Simulation summary

Q: What does r2SCAN give for the La-Ti-Ir-Zn compound LaTiIr2Zn (No. 119)?
A: The reflectivity for light of wavelength 450 nm is 54 %, the reflectivity for light of wavelength 550 nm is 52 %, the reflectivity for light of wavelength 633 nm is 55 % and the reflectivity for light of wavelength 650 nm is 53 %.

Q: What does r2SCAN give for the Er-Zn-Al compound ErZnAl (No. 194)?
A: The reflectivity for light of wavelength 450 nm is 36 %, the reflectivity for light of wavelength 550 nm is 43 %, the reflectivity for light of wavelength 633 nm is 54 % and the reflectivity for light of wavelength 650 nm is 56 %.

Q: What does r2SCAN give for the Zr-Ta-Mo compound ZrTaMo (No. 74)?
A: The reflectivity for light of wavelength 450 nm is 61 %, the reflectivity for light of wavelength 550 nm is 62 %, the reflectivity for light of wavelength 633 nm is 61 % and the reflectivity for light of wavelength 650 nm is 61 %.

Q: What does r2SCAN give for La2CF (No. 166)?
A: The reflectivity for light of wavelength 450 nm is 23 %, the reflectivity for light of wavelength 550 nm is 23 %, the reflectivity for light of wavelength 633 nm is 21 % and the reflectivity for light of wavelength 650 nm is 20 %.

Task: estimate the r2SCAN result for calcium platinum indium germanide (Ca2Pt2In3Ge) (No. 8).
Answer: reflectivity for light of wavelength 450 nm 51 %, reflectivity for light of wavelength 550 nm 50 %, reflectivity for light of wavelength 633 nm 53 % and reflectivity for light of wavelength 650 nm 54 %

Task: estimate the r2SCAN result for Zr5As3S (No. 193).
Answer: reflectivity for light of wavelength 450 nm 43 %, reflectivity for light of wavelength 550 nm 61 %, reflectivity for light of wavelength 633 nm 63 % and reflectivity for light of wavelength 650 nm 64 %

Task: estimate the r2SCAN result for the V-Pt-Ga compound V6PtGa (No. 200).
Answer: reflectivity for light of wavelength 450 nm 61 %, reflectivity for light of wavelength 550 nm 65 %, reflectivity for light of wavelength 633 nm 66 % and reflectivity for light of wavelength 650 nm 66 %

Q: What does r2SCAN give for SrIrIn6 (Pmma)?
A: The reflectivity for light of wavelength 450 nm is 60 %, the reflectivity for light of wavelength 550 nm is 61 %, the reflectivity for light of wavelength 633 nm is 64 % and the reflectivity for light of wavelength 650 nm is 65 %.

Q: What does r2SCAN+rVV10 give for neodymium palladium scandium telluride (NdPdScTe3) (No. 11)?
A: The reflectivity for light of wavelength 450 nm is 41 %, the reflectivity for light of wavelength 550 nm is 43 %, the reflectivity for light of wavelength 633 nm is 44 % and the reflectivity for light of wavelength 650 nm is 44 %.

Q: What does r2SCAN give for Ta2VRu (P4/mmm)?
A: The reflectivity for light of wavelength 450 nm is 52 %, the reflectivity for light of wavelength 550 nm is 52 %, the reflectivity for light of wavelength 633 nm is 54 % and the reflectivity for light of wavelength 650 nm is 55 %.

Task: estimate the r2SCAN result for Sc3Pd3Ge2Si (No. 189).
Answer: reflectivity for light of wavelength 450 nm 42 %, reflectivity for light of wavelength 550 nm 44 %, reflectivity for light of wavelength 633 nm 49 % and reflectivity for light of wavelength 650 nm 48 %

Task: estimate the r2SCAN result for the Ti-Mn-Ga compound Ti5Mn4Ga (No. 123).
Answer: reflectivity for light of wavelength 450 nm 52 %, reflectivity for light of wavelength 550 nm 53 %, reflectivity for light of wavelength 633 nm 54 % and reflectivity for light of wavelength 650 nm 54 %